r2SCAN+rVV10 run on As DB (AsGaIn back-bonded) near Al₂O₃/In₀.₅Ga₀.₅As(001) with As termination, 1.4 Å into the In0.5Ga0.5As from interface 2, the lower As-terminated (001) face of In0.5Ga0.5As against Al2O3, total charge 0, reaction: among the atoms of As• + H2O, a step that breaks O-H and forms As-H (remark: one path at one site in one model; not checked against measurements) finished: energy of the final state relative to the neutral dangling bond alone and H2O in the gas = -1.25 eV